First-principles data

We ran rev-vdW-DF2 on Ni2Al9 in P21/c and found that its density of states within about 0.4 eV of the Fermi energy is 0.331 states/eV per atom.
When NaCl-type indium monotelluride is calculated with r2SCAN+D4, the density of states within about 0.4 eV of the Fermi energy is 0.433 states/eV per atom.
When hexagonal Th5Pb3 in P63/mcm is calculated with r2SCAN+SOC, the density of states within about 0.4 eV of the Fermi energy is 0.785 states/eV per atom.
When neutral B_i in monoclinic NiGeP3 in Cc (cell size N_atoms = 30) is calculated with HSE, the density of states within about 0.4 eV of the Fermi energy is 0.249 states/eV per atom.
We ran GGA-PBEsol on neutral v_Cu in monoclinic Ni8CuSn2Sb in Cm (cell size N_atoms = 48) and found that its density of states within about 0.4 eV of the Fermi energy is 0.826 states/eV per atom.
We ran optB88-vdW on orthorhombic Nb5Tl in Cmmm and found that its density of states within about 0.4 eV of the Fermi energy is 0.837 states/eV per atom.
When tetragonal Cu10Zn8InSn in I4/mmm is calculated with TM, the density of states within about 0.4 eV of the Fermi energy is 0.227 states/eV per atom.
We ran r²SCAN on Ti_Mn in rhombohedral Hf2CrMn3 in R-3m (1 of 12 replaced) (remark: doubtful) and found that its density of states within about 0.4 eV of the Fermi energy is 0.708 states/eV per atom, its spin polarisation in the vicinity of the Fermi level is -3.18 %, its total spin moment per cell is 12.38 Bohr magnetons and its maximum local spin moment is 2.933 Bohr magnetons.
When Mg_In in orthorhombic Ti2In in Cmcm (1 of 12 replaced) is calculated with GGA-PBEsol, the density of states within about 0.4 eV of the Fermi energy is 1.141 states/eV per atom.
We ran r²SCAN on MnCoP6 in C2/m and found that its density of states within about 0.4 eV of the Fermi energy is 0.271 states/eV per atom, its spin polarisation in the vicinity of the Fermi level is -90.20 % and its maximum local spin moment is 2.168 Bohr magnetons.
When a neutral Zr vacancy (8-fold site) in Zr3CoSi3 in C2/m (42-atom cell) is calculated with GGA-PBEsol, the density of states within about 0.4 eV of the Fermi energy is 0.572 states/eV per atom.
We ran r²SCAN on Si substituting for As (next to 1 As) in InAlAs2 in Amm2 (1 in 18) and found that its density of states within about 0.4 eV of the Fermi energy is 0.281 states/eV per atom.
We ran SG4 on a neutral Sc vacancy (14-fold site) in Sc2NiAl in Pmm2 (32-atom cell) and found that its density of states within about 0.4 eV of the Fermi energy is 0.701 states/eV per atom.
When Mg2ScZn in P4mm is calculated with GGA-PBEsol, the density of states within about 0.4 eV of the Fermi energy is 0.681 states/eV per atom.
When Gd_La (13-fold site) in tetragonal La3Zn2 in I4/mmm (1 of 15 replaced) is calculated with GGA-PBEsol, the density of states within about 0.4 eV of the Fermi energy is 1.060 states/eV per atom, the spin polarisation in the vicinity of the Fermi level is -4.01 %, the total spin moment per cell is 7.357 Bohr magnetons and the maximum local spin moment is 7.156 Bohr magnetons.
We ran HSE on Sb_As in tetragonal La2AsSe in I41/amd (1 of 8 replaced) and found that its density of states within about 0.4 eV of the Fermi energy is 0.328 states/eV per atom.